We ran r2SCAN+rVV10 on rhombohedral Zr₂BCl₂ (space group R3̄m) and found that its ħω_p (intraband, unscreened) is 3.83 eV, its smallest principal value of unscreened ħω_p is 0.40 eV, its lowest plasmon energy is 6.19 eV, its threshold photon energy ħω_ib for interband absorption is 1.12 eV, its opaque-surface solar absorptance α_sol is 62 % and its visible transmittance T_vis at a film thickness of 10 nm is 70 %.
We ran r²SCAN on orthorhombic Mg₃In₃Sn₂ (space group Pmmm) and found that its ħω_p (intraband, unscreened) is 7.91 eV, its smallest principal value of unscreened ħω_p is 7.35 eV, its lowest plasmon energy is 11.98 eV, its Q_LSP (−ε′/ε″) at 633 nm is 1.1, its opaque-surface solar absorptance α_sol is 17 % and its visible transmittance T_vis at a film thickness of 10 nm is 14 %.
We ran r²SCAN on monoclinic Zr₃Ni₃Ga₈ (space group C2/m) and found that its ħω_p (intraband, unscreened) is 2.73 eV, its smallest principal value of unscreened ħω_p is 2.20 eV, its lowest plasmon energy is 15.71 eV, its opaque-surface solar absorptance α_sol is 44 %, its visible transmittance T_vis at a film thickness of 10 nm is 19 % and its hyperbolic bandwidth is 0.00 eV.
We ran r²SCAN on hexagonal CaYPd₆ (space group P6̄m2) and found that its ħω_p (intraband, unscreened) is 3.77 eV, its lowest plasmon energy is 9.54 eV, its opaque-surface solar absorptance α_sol is 47 %, its visible transmittance T_vis at a film thickness of 10 nm is 29 %, its hyperbolic bandwidth is 0.00 eV and its mean imaginary part of the interband dielectric function from 800 to 2500 nm is 26.
We ran r2SCAN+rVV10 on tetragonal CaLaBi (space group I4/mmm) and found that its ħω_p (intraband, unscreened) is 2.23 eV, its smallest principal value of unscreened ħω_p is 0.96 eV, its lowest plasmon energy is 11.67 eV, its opaque-surface solar absorptance α_sol is 62 %, its visible transmittance T_vis at a film thickness of 10 nm is 41 % and its hyperbolic bandwidth is 0.13 eV.
We ran r²SCAN on tetragonal AgAu₂Zn₂ (space group P4/mbm) and found that its ħω_p (intraband, unscreened) is 7.14 eV, its smallest principal value of unscreened ħω_p is 6.67 eV, its lowest plasmon energy is 10.28 eV, its Q_LSP (−ε′/ε″) at 633 nm is 0.87, its opaque-surface solar absorptance α_sol is 24 % and its visible transmittance T_vis at a film thickness of 10 nm is 22 %.
When orthorhombic Ni₃Cu (space group Imm2) is calculated with r²SCAN, the ħω_p (intraband, unscreened) is 6.08 eV, the smallest principal value of unscreened ħω_p is 5.61 eV, the Q_LSP (−ε′/ε″) at 633 nm is 0.72, the opaque-surface solar absorptance α_sol is 28 %, the visible transmittance T_vis at a film thickness of 10 nm is 24 % and the hyperbolic bandwidth is 0.00 eV.
When orthorhombic YIr (space group Pnma) is calculated with r²SCAN, the ħω_p (intraband, unscreened) is 1.98 eV, the smallest principal value of unscreened ħω_p is 1.24 eV, the lowest plasmon energy is 9.68 eV, the opaque-surface solar absorptance α_sol is 42 %, the visible transmittance T_vis at a film thickness of 10 nm is 19 % and the hyperbolic bandwidth is 0.00 eV.
When orthorhombic Ru₃Rh (space group Pmmn) is calculated with r²SCAN, the ħω_p (intraband, unscreened) is 7.33 eV, the smallest principal value of unscreened ħω_p is 6.97 eV, the lowest plasmon energy is 10.33 eV, the Q_LSP (−ε′/ε″) at 633 nm is 0.04, the opaque-surface solar absorptance α_sol is 26 % and the visible transmittance T_vis at a film thickness of 10 nm is 6 %.
We ran r²SCAN on CuSnP (space group P-6m2) and found that its ħω_p (intraband, unscreened) is 5.34 eV, its smallest principal value of unscreened ħω_p is 4.45 eV, its lowest plasmon energy is 16.29 eV, its opaque-surface solar absorptance α_sol is 40 %, its visible transmittance T_vis at a film thickness of 10 nm is 10 % and its hyperbolic bandwidth is 0.26 eV.
We ran r²SCAN on Rb4Hg2O (space group C2/m) and found that its ħω_p (intraband, unscreened) is 1.91 eV, its smallest principal value of unscreened ħω_p is 0.88 eV, its lowest plasmon energy is 2.32 eV, its width of the transparency window above the plasmon is 0.00 eV, its opaque-surface solar absorptance α_sol is 63 % and its visible transmittance T_vis at a film thickness of 10 nm is 71 %.
When tetragonal Ho₂Cu₂In (space group P4/mbm) is calculated with r²SCAN, the ħω_p (intraband, unscreened) is 4.04 eV, the smallest principal value of unscreened ħω_p is 3.35 eV, the lowest plasmon energy is 13.60 eV, the Q_LSP (−ε′/ε″) at 633 nm is 0.13, the opaque-surface solar absorptance α_sol is 40 % and the visible transmittance T_vis at a film thickness of 10 nm is 34 %.